Simulation summary

Q: What does r²SCAN+D3(BJ)-ATM give for ordered ZrTa₀.₅Nb₂.₅O₆ in P1 (remark: doubtful: it includes the strain energy of another functional's geometry)?
A: The ΔE_mix vs. R3̄ ZrNb₃O₆ and R3̄ ZrTa₃O₆ is -1.891 meV atom⁻¹.